Simulation summary

Q: What does DFT-r2SCAN give for a (411) slab of AcAl12 in I4/mmm?
A: The surface energy is 0.98 J m-2.

Q: What does DFT-r2SCAN give for the (211) surface of half-Heusler MgPdSb in F-43m?
A: The surface energy is 1.00 J m-2.

Task: estimate the DFT-r2SCAN result for a (10-10) slab of Zr5Ge3 in P6_3/mcm.
Answer: surface energy 2.04 J m-2

Task: estimate the r2SCAN+rVV10 result for a (10-1) slab of Cu2MnTe3 in P2_1/m.
Answer: surface energy 0.19 J m-2

Q: What does r2SCAN+rVV10 give for the (111) surface of Er2MgTe4 in Fd-3m?
A: The surface energy is 0.65 J m-2.

Q: What does DFT-r2SCAN give for the (110) surface of Zn8Te7S in F-43m?
A: The surface energy is 0.30 J m-2.

Task: estimate the DFT-r2SCAN result for a (111) slab of Fe2CoB2 in P4/mbm.
Answer: surface energy 2.87 J m-2

Q: What does r2SCAN+rVV10 give for a (110) slab of cadmium thiogallate (CdGa2S4)?
A: The surface energy is 0.66 J m-2.